Computed values

| Formula | System | Theory | Remark | Result |
|---|---|---|---|---|
| amorphous phase of In-Ga-Zn-O with 1:4:1 cation stoichiometry | O atom (bonded to 3 Ga; 3.83 Å from the defect) at interstitial H (charge -1; as a hydroxyl; nearest metals Zn at 2.4 Å, Ga at 2.5 Å, In at 2.6 Å, Zn at 2.7 Å and Zn at 2.7 Å) | HSE06 on r2SCAN geometries | such values missed their lab check; a learned potential made the glass; it may ionize in a larger cell; metals trap two of the electrons, and in HSE06 such forms are almost never as stable as charge +1 | C_Q(¹⁷O) 3.87 MHz |
| amorphous In-Zn oxide (In:Zn = 2:1) | O atom (bonded to 3 In and 1 Zn at 1.96 to 2.37 Å), defect-free, quenched sample 6 | HSE06 on r2SCAN geometries | such values missed their lab check; a learned potential made the glass | C_Q(¹⁷O) 4.24 MHz |
| amorphous Ga-Zn oxide (Ga:Zn = 2:1) | O atom (bonded to 1 Ga and 2 Zn; 2.23 Å from the defect) at interstitial H (charge -1; as a hydroxyl; nearest metals Ga at 2.4 Å, Zn at 2.5 Å, Zn at 3.1 Å, Ga at 3.1 Å and Zn at 3.2 Å) | r2SCAN | such values missed their lab check; a learned potential made the glass; it may ionize in a larger cell; metals trap two of the electrons | C_Q(¹⁷O) 4.20 MHz; asymmetry η_Q of the quadrupole coupling tensor 0.59 |
| amorphous InGaZnO4 (cooled at 270 K/ps) | O atom (bonded to 2 In, 1 Ga and 1 Zn; 3.46 Å from the defect) at interstitial H (charge -1; as a hydroxyl; nearest metals In at 2.4 Å, In at 2.6 Å, Zn at 2.6 Å, Zn at 2.8 Å and Ga at 2.9 Å) | r2SCAN | such values missed their lab check; a learned potential made the glass; it may ionize in a larger cell; metals trap two of the electrons, and in HSE06 such forms are almost never as stable as charge +1; includes a lasting rearrangement of the glass; the sign means little, as η is near 1 | C_Q(¹⁷O) -3.02 MHz; asymmetry η_Q of the quadrupole coupling tensor 0.96 |
| a-InZnO (In:Zn = 1:2) | O atom (bonded to 2 In and 2 Zn; to 1 In and 2 Zn without the defect; 3.96 Å from the defect) at an O vacancy (charge +2; the missing O was bonded to 1 In and 3 Zn; nearest metals Zn at 2.0 Å, Zn at 2.1 Å, Zn at 2.5 Å, In at 2.8 Å and In at 2.9 Å) | HSE06 on r2SCAN geometries | such values missed their lab check; a learned potential made the glass; includes a lasting rearrangement of the glass | C_Q(¹⁷O) 1.46 MHz |
| amorphous In-Ga-Zn oxide (In:Ga:Zn = 2:1:3) | O atom (bonded to 2 In and 2 Zn; 3.80 Å from the defect) at interstitial H (charge -1; as H on metal; nearest metals Zn at 1.6 Å, Zn at 1.7 Å, Ga at 2.5 Å, Zn at 2.5 Å and Ga at 3.0 Å) | LAK on r2SCAN geometries | such values missed their lab check; a learned potential made the glass; usually not the lowest form at this charge | C_Q(¹⁷O) -1.99 MHz |
| amorphous In-Ga oxide (In:Ga = 1:5) | O atom (bonded to 2 Ga; 2.90 Å from the defect) at an O vacancy holding one H (charge -1; as H on metal; the missing O was bonded to 1 In and 2 Ga; nearest metals Ga at 1.4 Å, Ga at 1.6 Å, In at 2.4 Å, Ga at 2.9 Å and Ga at 3.4 Å) | r2SCAN | such values missed their lab check; a learned potential made the glass; metals trap two of the electrons, and in HSE06 such forms are almost never as stable as charge +1 | C_Q(¹⁷O) 4.13 MHz; asymmetry η_Q of the quadrupole coupling tensor 0.71 |
| amorphous Ga-Zn oxide (Ga:Zn = 1:1) | O atom (bonded to 3 Zn; 3.81 Å from the defect) at an O vacancy holding two H (charge +2; as one H on metal and a hydroxyl; the missing O was bonded to 2 Ga and 1 Zn; nearest metals Ga at 1.8 Å, Zn at 2.2 Å, Ga at 2.9 Å, Zn at 3.1 Å and Ga at 3.2 Å) | HSE06 on r2SCAN geometries | such values missed their lab check; a learned potential made the glass | C_Q(¹⁷O) 3.35 MHz |